DFT results

crystal; space group; system; functional; remark; density of states within about 0.4 eV of the Fermi level [states/eV per atom]
PtNiCu₂Al₆; P3m1; -; DFT-HSE06; doubtful; 0.152
CaCu₁₁Si; P-1; -; r2SCAN+D4; -; 0.303
Al₅Se₈; F-43m; -; TM; -; 0.451
A15 V₃Sb; -; indium incorporated on the antimony sublattice (In_{Sb}), 1 out of 8; r2SCAN+SOC; -; 0.884
LaZr₈; I4/mmm; -; DFT-r2SCAN; -; 1.341
TaMo₃Se₄Te₄; P1; neutral vacant selenium site (VSe) (site 2 of 4), 24-site supercell; r2SCAN+SOC; -; 0.153
Ti₄BN₂; Cmcm; neutral vacant nitrogen site (VN), 42-site supercell; HSEsol; -; 0.329
Mg₂La₃In; C2/m; -; HISS; -; 0.783